Calculated properties

ordered Hf$_{0.5}$Zr$_{0.5}$O$_2$ (Pc), Si-for-Hf substitution neighboring a Zr vacancy (SiHf–VZr), polar orthorhombic phase, Hf and Zr in alternate (001) planes, charge -4, C1 symmetry, local vibrational mode: the 3rd highest of 4, mostly of atoms other than the defect's Si
functional: r²SCAN
remark: its lab check passed, but had no case like this
Δω$_{harm}$ (²⁸Si→³⁰Si at defect Si): -1.6 cm⁻¹

diamond cubic Si (Fd-3m), N on Si's site next to interstitial O, charge +1, Cs symmetry, local vibrational mode: the 3rd highest of 3
functional: r²SCAN
isotopic shift in harmonic frequency on replacing the defect's ¹⁴N with ¹⁵N: -12.6 cm⁻¹

α-quartz SiO2 (P3221), C on O's site next to interstitial F, charge +1, C1 symmetry, local vibrational mode: the 2nd highest of 2, an asymmetric Si-C-Si stretch, in a phonon gap
functional: r²SCAN
remark: its lab check passed, but had no case like this
Δω$_{harm}$ (¹²C→¹³C at defect C): -29.5 cm⁻¹

monoclinic HfO2 (P21/c), In on Hf's site next to Si on Hf's site, charge -1, C1 symmetry, local vibrational mode: the 2nd highest of 2, mainly a stretch of O-Si
functional: r²SCAN
remark: its lab check passed, but had no case like this; may lie within the host's longitudinal optical band
Δω$_{harm}$ (²⁸Si→³⁰Si at defect Si): -6.5 cm⁻¹
¹⁶O → ¹⁸O isotope shift of the harmonic frequency for an O atom 1.66 Å from the defect Si atom: -23.8 cm⁻¹

wurtzite AlN (P63mc), Ga on Al's site next to interstitial H, charge +1, Cs symmetry, local vibrational mode: the only one, mainly a stretch of N-H
functional: r²SCAN
remark: the structure may be metastable in r2SCAN
H→D isotope shift of the defect's harmonic vibrational frequency: -976.9 cm⁻¹
ν(H)/ν(D) (harmonic, H → D at the defect): 1.375
ν$_{harm}$(¹⁵N) − ν$_{harm}$(¹⁴N) for substitution of one N at a distance of 1.01 Å from the defect H: -6.7 cm⁻¹

wurtzite GaN (P6$_3$mc), Fe-for-Ga substitution neighboring a Si-for-Ga substitution (FeGa–SiGa), charge +1, C1 symmetry, local vibrational mode: the 6th highest of 7, in a phonon gap
functional: r²SCAN
remark: its lab check passed, but had no case like this
Δω$_{harm}$ (²⁸Si→³⁰Si at defect Si): -5.7 cm⁻¹

2H-MoS2 (P63/mmc), Nb on Mo's site next to interstitial H, 2H polytype, at the measured lattice, charge 0, Cs symmetry, local vibrational mode: the 2nd highest of 3, a bend or wag of H across its bond to S
functional: r²SCAN
remark: the structure may be metastable in r2SCAN
isotopic shift of the harmonic frequency on replacing ³²S with ³⁴S at one site 1.36 Å from the H atom of the defect: -2.9 cm⁻¹

beta-Si$_3$N$_4$, P-for-Si substitution neighboring a Ti-for-Si substitution (PSi–TiSi), charge 0, C1 symmetry, local vibrational mode: the only one, mainly a stretch of N-P
functional: r²SCAN
remark: may lie within the host's longitudinal optical band
ν$_{harm}$(¹⁵N) − ν$_{harm}$(¹⁴N) for substitution of one N at a distance of 1.58 Å from the defect P: -25.2 cm⁻¹